Task: estimate the RPBE//rev-vdW-DF2 result for the reaction 1/2 [RuF5]2(g) + 5/8 Si2H6(g) → Ru(s) + 5/4 SiF4(g) + 15/8 H2(g) (remark: this method missed its lab check, putting depositions too far uphill).
Answer: electronic energy change of the reaction, ΔE -9.40 eV, ΔG_rxn (200 °C, each gas at 1 bar) -10.49 eV, ΔG_rxn (300 °C, each gas at 1 bar) -10.70 eV and ΔG_rxn (400 °C, each gas at 1 bar) -10.91 eV

Q: What does rev-vdW-DF2 give for the reaction MoHCp(CO)3(g) + 5 H2O2(g) → Mo(s) + 5 CO2(g) + 3 CO(g) + 8 H2(g) (remark: this method missed its lab check, putting depositions too far uphill)?
A: The electronic energy change of the reaction, ΔE is -10.41 eV, the ΔG_rxn (200 °C, each gas at 1 bar) is -17.85 eV, the ΔG_rxn (300 °C, each gas at 1 bar) is -19.08 eV and the ΔG_rxn (400 °C, each gas at 1 bar) is -20.31 eV.